DFT results

Calculations on Ba₂I₂SSe (C2) with BEEF-vdW yield a cell volume per atom of 40.1 A^3/atom.

With PBEsol, we obtain for MoRu (Pmmn) an electronic DOS in a window of about ±0.4 eV centered on the Fermi energy of 0.995 states/eV per atom, a direction-averaged Drude plasma frequency of 6.701 eV and a bulk resistivity × MFP, directional mean of 6.025 10⁻¹⁶ Ω m².